r2SCAN gives CaLa₅In₆ [Cmmm, no. 65] a density of states at the Fermi energy of 0.52 per eV per atom.

r2SCAN gives CaCoAs [P4/nmm, no. 129] a ratio of bulk to shear moduli (K/G) of 1.35, a compressional wave velocity of 5.07 km s⁻¹, a transverse speed of sound of 3.09 km s⁻¹, a mean sound velocity v_m of 3.42 km s⁻¹, a Debye temperature θ_D of 382 K and a κ_L,min of 0.88 W m-1 K-1.